r²SCAN with spin–orbit coupling gives YPd2F11 (I4/mcm, no. 140) a r²SCAN energy gap with spin-orbit interaction of 1.60 eV.
r²SCAN+rVV10 predicts that C12H18Br4 (Cc, no. 9) has an E_form of -0.11 eV atom⁻¹.